| crystal | symmetry | case | functional | result |
|---|---|---|---|---|
| ScTiMn4 | F-43m | - | PET-OMat-S (machine-learned potential) | B_0 166 GPa |
| Ni2PdS4 | Cmmm | external pressure of 6 GPa | r2SCAN | average volume per atom 14.7 Å^3/atom |
| Ba2Ca2Ag3AuBi4 | Cm | - | HSE06 | DOS near E_F (about ±0.4 eV) 0.047 states/eV per atom |
| TiW2Nb3C3 | R3 | - | HSE06 | formation energy per atom -0.53 eV per atom |